Simulation summary

DFT (r2SCAN) run on tetragonal ZrNbSn (I4/mmm) finished: interband part of Im ε(ω) at a photon energy of 3 eV = 14, interband part of Im ε(ω) at a photon energy of 5 eV = 9.8
DFT (r2SCAN) run on orthorhombic Sc6Ni2Cu (Immm) finished: interband part of Im ε(ω) at a photon energy of 0.5 eV = 67, interband part of Im ε(ω) at a photon energy of 0.75 eV = 47, interband part of Im ε(ω) at a photon energy of 1 eV = 40, interband part of Im ε(ω) at a photon energy of 1.25 eV = 33, interband part of Im ε(ω) at a photon energy of 1.5 eV = 25, interband part of Im ε(ω) at a photon energy of 2 eV = 18
DFT (r2SCAN) run on hexagonal TiPdP (P-62m) finished: interband part of Im ε(ω) at a photon energy of 0.5 eV = 32, interband part of Im ε(ω) at a photon energy of 0.75 eV = 25, interband part of Im ε(ω) at a photon energy of 1 eV = 29, interband part of Im ε(ω) at a photon energy of 1.25 eV = 23, interband part of Im ε(ω) at a photon energy of 1.5 eV = 21, interband part of Im ε(ω) at a photon energy of 2 eV = 25
DFT (r2SCAN) run on rhombohedral CuPt4S8 (R-3m) finished: interband part of Im ε(ω) at a photon energy of 0.5 eV = 17, interband part of Im ε(ω) at a photon energy of 0.75 eV = 13, interband part of Im ε(ω) at a photon energy of 1 eV = 14, interband part of Im ε(ω) at a photon energy of 1.25 eV = 8.0, interband part of Im ε(ω) at a photon energy of 1.5 eV = 8.2, interband part of Im ε(ω) at a photon energy of 2 eV = 12
DFT (r2SCAN) run on monoclinic ZnInGa4 (C2/m) finished: interband part of Im ε(ω) at a photon energy of 0.5 eV = 234, interband part of Im ε(ω) at a photon energy of 0.75 eV = 143, interband part of Im ε(ω) at a photon energy of 1 eV = 91, interband part of Im ε(ω) at a photon energy of 1.25 eV = 61, interband part of Im ε(ω) at a photon energy of 1.5 eV = 47, interband part of Im ε(ω) at a photon energy of 2 eV = 26
DFT (r2SCAN) run on tetragonal Ti2Co2Ir2ZnIn (P-4m2) finished: interband part of Im ε(ω) at a photon energy of 3 eV = 25, interband part of Im ε(ω) at a photon energy of 5 eV = 9.6
DFT (r2SCAN) run on Ru6CuP4 (P-6m2) finished: interband part of Im ε(ω) at a photon energy of 3 eV = 15, interband part of Im ε(ω) at a photon energy of 5 eV = 12
DFT (r2SCAN) run on rhombohedral Y4Ru2Ag (R-3m) finished: interband part of Im ε(ω) at a photon energy of 0.5 eV = 51, interband part of Im ε(ω) at a photon energy of 0.75 eV = 47, interband part of Im ε(ω) at a photon energy of 1 eV = 36, interband part of Im ε(ω) at a photon energy of 1.25 eV = 26, interband part of Im ε(ω) at a photon energy of 1.5 eV = 27, interband part of Im ε(ω) at a photon energy of 2 eV = 20
DFT (r2SCAN) run on MgRh4Zn2Al (P4/mmm) finished: interband part of Im ε(ω) at a photon energy of 3 eV = 11, interband part of Im ε(ω) at a photon energy of 5 eV = 4.5
DFT (r2SCAN) run on trigonal SrIn6Sn2 (P-3m1) finished: interband part of Im ε(ω) at a photon energy of 3 eV = 7.9, interband part of Im ε(ω) at a photon energy of 5 eV = 2.4
DFT (r2SCAN) run on tetragonal Ag2In2Bi (P4/mbm) finished: interband part of Im ε(ω) at a photon energy of 0.5 eV = 113, interband part of Im ε(ω) at a photon energy of 0.75 eV = 104, interband part of Im ε(ω) at a photon energy of 1 eV = 69, interband part of Im ε(ω) at a photon energy of 1.25 eV = 48, interband part of Im ε(ω) at a photon energy of 1.5 eV = 41, interband part of Im ε(ω) at a photon energy of 2 eV = 24
DFT (r2SCAN) run on orthorhombic Sc2Rh2Zn (Immm) finished: interband part of Im ε(ω) at a photon energy of 0.5 eV = 36, interband part of Im ε(ω) at a photon energy of 0.75 eV = 41, interband part of Im ε(ω) at a photon energy of 1 eV = 36, interband part of Im ε(ω) at a photon energy of 1.25 eV = 18, interband part of Im ε(ω) at a photon energy of 1.5 eV = 13, interband part of Im ε(ω) at a photon energy of 2 eV = 16